Calculated properties

At the PBEsol level, a neutral missing tellurium atom (v(Te)) (site 2 of 3) in Cd₃MgSeTe₃ (R3m) (32-site supercell, all Δμ = 0 relative to the elemental phases) shows a formation energy of 2.49 eV.
According to PET-MAD-S 1.6 (machine-learned potential), a neutral silicon-on-germanium antisite defect (Si(Ge)) (site 8 of 8) in Ge₂Si (Pmm2) (48-atom cell, Si-rich growth conditions) has a formation energy of 0.01 eV.
According to HSE06, a neutral platinum-on-ruthenium antisite defect (Pt(Ru)) in Pt₂RuTa (P4/mmm) (32-site supercell, all Δμ = 0 relative to the elemental phases) (remark: doubtful: it includes the strain energy of another functional's geometry) has a formation energy of -0.38 eV.
According to HSE06, a neutral missing zirconium atom (Va(Zr)) in Al₃VZr₂ (R-3m) (24-site supercell, all Δμ = 0 relative to the elemental phases) (remark: doubtful: it includes the strain energy of another functional's geometry) has a formation energy of 1.96 eV.
At the r²SCAN+rVV10 level, a neutral O interstitial in CoPdO3 (R-3) (40-atom cell, from the pure elements) shows a formation energy of 2.38 eV.
According to HSE06, neutral interstitial hydrogen (Hᵢ) in W₇Ta (P-4m2) (32-atom cell, W-rich growth conditions) (remark: doubtful: it includes the strain energy of another functional's geometry) has a formation energy of 0.06 eV.
According to MS1, a neutral P vacancy in InAl2PSb2 (P3m1) (54-atom cell, from the pure elements) (remark: doubtful: it includes the strain energy of another functional's geometry) has a formation energy of 1.89 eV.
At the r2SCAN level, a neutral silicon-on-copper antisite defect (Si(Cu)) in Cu₂Ba₃Si₄ (C2/m) (27-site supercell, all Δμ = 0 relative to the elemental phases) shows a formation energy of -0.60 eV.
At the LDA level, a neutral missing silicon atom (v(Si)) (site 3 of 7) in Sn₈Si₇C (P1) (32-site supercell, all Δμ = 0 relative to the elemental phases) shows a formation energy of 0.35 eV.
According to MACE-MPA-0 (machine-learned potential), a neutral missing carbon atom (v(C)) in Mo₃TaCN₃ (P3m1) (32-site supercell, all Δμ = 0 relative to the elemental phases) has a formation energy of 1.06 eV.
At the PBEsol level, a neutral Al-on-Ga antisite (site 4 of 4) in Ga4AlAs4Sb (R3m) (30-atom cell, from the pure elements) shows a formation energy of -0.23 eV.
At the HSE06 level, a neutral silver-on-ruthenium antisite defect (Ag(Ru)) in Sn₄AgRu (Fmmm) (24-site supercell, all Δμ = 0 relative to the elemental phases) (remark: doubtful: it includes the strain energy of another functional's geometry) shows a formation energy of 1.50 eV.
According to SevenNet-l3i5 (machine-learned potential), a neutral Mg vacancy (site 3 of 3) in Mg3CdZn2Se6 (Cm) (36-atom cell, from the pure elements) has a formation energy of 4.12 eV.
At the r²SCAN+rVV10 level, a neutral missing iron atom (v(Fe)) in FeRbSe₂ (C2/c) (32-site supercell, all Δμ = 0 relative to the elemental phases) (remark: doubtful: it includes the strain energy of another functional's geometry) shows a formation energy of 3.32 eV.
At the r²SCAN+D3(BJ) level, a neutral Se vacancy (site 2 of 8) in TaTi2SnSe8 (P3m1) (36-atom cell, from the pure elements) shows a formation energy of 1.37 eV.
At the OFR2 level, a neutral Te interstitial in Hg4ZnSeTe4 (I-4) (30-atom cell, from the pure elements) (remark: doubtful: it includes the strain energy of another functional's geometry) shows a formation energy of 1.35 eV.
According to r2SCAN, a neutral missing copper atom (v(Cu)) in Cu₄TiHf₂Si₄ (C2/m) (33-site supercell, all Δμ = 0 relative to the elemental phases) has a formation energy of 0.62 eV.
At the PET-OMat-S (machine-learned potential) level, a neutral Mo-on-Ta antisite in TaNbMoP3 (Amm2) (30-atom cell, from the pure elements) shows a formation energy of 0.60 eV.
At the r²SCAN+D3(BJ) level, a neutral tellurium-on-scandium antisite defect (Te(Sc)) (site 2 of 2) in Bi₃Sc₂SbTe₉ (P1) (30-site supercell, all Δμ = 0 relative to the elemental phases) shows a formation energy of 4.28 eV.
According to optB88-vdW, a neutral La vacancy (next to 8 Ge and 8 Pd) in La2Pd4Ge3As (P4mm) (30-atom cell, from the pure elements) (remark: doubtful: it includes the strain energy of another functional's geometry) has a formation energy of 4.29 eV.
According to HSE06, a neutral cobalt-on-iron antisite defect (Co(Fe)) in HfCoFeSi₂ (I-4m2) (25-site supercell, all Δμ = 0 relative to the elemental phases) (remark: doubtful: it includes the strain energy of another functional's geometry) has a formation energy of -1.04 eV.
According to r2SCAN, a neutral Al vacancy (site 1 of 3) in Ca2YAl9 (R-3m) (48-atom cell, from the pure elements) has a formation energy of 1.47 eV.
According to HSE06, a neutral missing tellurium atom (v(Te)) (site 2 of 10) in WTa₄Te₁₀ (Cm) (45-site supercell, all Δμ = 0 relative to the elemental phases) (remark: doubtful: it includes the strain energy of another functional's geometry) has a formation energy of 1.32 eV.
According to PBEsol, a neutral S vacancy (site 3 of 3) in BaCu2GeS3Se (P1) (32-atom cell, from the pure elements) has a formation energy of 1.66 eV.